Calculated properties

[PET-OMat-S+D3(BJ) (machine-learned potential)] S2Se2SnZr (No. 6), freestanding sheet, thickness 1 layer: cleavage energy Ecl = 0.36 J/m^2